With r²SCAN+U+rVV10, we obtain for Tl3VBr7 (space group C2) a Tl 6s partial density of states at the Fermi level per eV per Tl atom of 0.12, a Tl 6p partial density of states at the Fermi level per eV per Tl atom of 0.011, a V 3d partial density of states at the Fermi level per eV per V atom of 0.092 and a Br 4p partial density of states at the Fermi level per eV per Br atom of 0.10.